Simulation summary

## Mg<sub>3</sub>RuY<sub>2</sub> in P4/mmm, #123, spin-orbit: if heavy
DFT (r2SCAN) results
ω<sub>log</sub> (r2SCAN, with any SOC correction): 16.1 meV
r2SCAN λ⟨ω²⟩ with spin-orbit correction where applied: 85 meV²